* CoPtCu (P3m1), (11-20) surface plane, 6.6 Å film: PBEsol surface energy 2.23 J/m²
* Y2Ni2Ge (Immm), (100) surface plane, 4.1 Å film: r2SCAN surface energy 1.37 J/m²